In2AlPSb2 (Cm, monoclinic), Si_Al (next to 2 P and 2 Sb), 1 out of 6 by PBEsol → ΔE_sub 1.3 eV
Ti2AgCu3 (P3m1, trigonal) by PBEsol → average volume per atom 14 Å3/atom